## amorphous In-Ga-Zn oxide (In:Ga:Zn = 2:1:2), Zn atom (bonded to 4 O; 3.81 Å from the defect) at interstitial H (charge -1; as a hydroxyl; nearest metals Zn at 2.6 Å, In at 2.6 Å, In at 2.9 Å, In at 2.9 Å and In at 3.0 Å)
r2SCAN meta-GGA results
remark: not checked against measurements; a learned potential made the glass; it may ionize in a larger cell; metals trap two of the electrons, and in HSE06 such forms are almost never as stable as charge +1; without the cell's charged background, about 0.2 eV higher per unit of positive charge; with the core hole its sign may differ
Zn 1s BE shift (initial state only) vs. mean Zn BE of the defect-free film: 0.08 eV
initial-state Zn 1s core-level binding energy shift relative to the same atom in the defect-free structure: -0.02 eV

## amorphous In-Ga oxide (In:Ga = 1:1), O atom (bonded to 3 Ga; 2.11 Å from the defect) at interstitial H (charge +1; as a hydroxyl; nearest metals Ga at 2.5 Å, In at 2.6 Å, In at 2.9 Å, Ga at 3.1 Å and Ga at 3.2 Å)
r2SCAN meta-GGA results
remark: such values missed their lab check; a learned potential made the glass; the sign means little, as η is near 1
¹⁷O quadrupolar coupling constant C_Q: 3.60 MHz
ηQ: 0.98

## bare InP(110), surface In atom (bonded to 3 P, and to S of the adsorbate; 0.5 Å below the adsorbate-free surface's top heavy atom) beside intact adsorbed H2S, coverage 0.68 per nm²
r2SCAN+rVV10 results
bond length d(In-P): 2.54 Å
substrate–adsorbate bond distance d(In–S): 2.74 Å

## short-circuited capacitor of tetragonal P4mm PbZr₀.₅Ti₀.₅O₃(001) with O-terminated RuO₂(101) electrodes, 11 cation planes thick, ending in (Zr,Ti)O2, ordered alloy, rutile RuO2 strained to fit the film, abrupt single-domain model
r2SCAN+rVV10 results
remark: not checked against measurements; the electrode is strained by up to 5.5%; an electrode reconstructed; sensitive to spin
out-of-plane electric field E_film (negative if opposed to the polarization P): -5.6 MV/cm

## Si₂Cl₆* → 2 SiCl₃* over F-covered, Si-terminated NbSi₂(101̄2) at an F density of 13.7 nm⁻², surface cell area 1.53 nm²
rev-vdW-DF2 results
remark: this method missed its lab check on clean surfaces' barriers; the barrier may be too high, as the path starts above the reactants' lowest state; the surface itself rearranges; the layer rearranges into a higher form than its reference, and a lower one may exist; may include a further rebuilding of the surface; no saddle, and the path may rise further
barrier along the proposed path, relative to the gas-phase reactant: 2.80 eV

## fluorinated monoclinic HfO₂(1̄11) at a coverage of 18.3 F nm⁻², recoil ejection of HfF from the surface, outward normal recoil direction for the entire HfF unit, held by 4 Hf-O and 4 Hf-F bonds to the surface, Hf 2.02 Å below the uppermost atom, 1.31 nm² slab at 0 K
HSE06 on r2SCAN geometries results
remark: not checked against measurements
frozen-fragment dissociation energy for loss of neutral HfF: 20.72 eV

## TS for inward diffusion of F at Si-terminated ZrSi₂(021), axes c < a < b, the most weakly bound atom of an adsorbed layer of 9.8 F atoms/nm² (6 per cell), with the others left on the surface, between its most stable site on the surface and that up to 2.58 Å deep
rev-vdW-DF2 results
remark: a whole plane shifted sideways, so it may depend on the slab's size; the saddle leads to a state with another adatom moved
magnitude of the largest host-atom displacement from all F in the simulation cell: 1.94 Å
substrate distortion energy E_dist per cell from all fluorine atoms combined: 4.53 eV

## first transition state in the aqueous cleavage of the B-O bond of B(OH)2-OSi(OH)3 (a cluster model of borosilicate glass) by OH⁻, 2 further explicit waters, etchant at 1 mol/L, associative path; at this point: B-O forms
ωB97M-V/SMD//B3LYP-D4 results
B-O Wiberg bond order (bond to the leaving group): 0.87
net atomic charge of the boron centre from intrinsic atomic orbitals: 0.90 e
partial charge on the leaving oxygen from intrinsic atomic orbital analysis: -0.91 e
WBI of the forming B–O bond: 0.35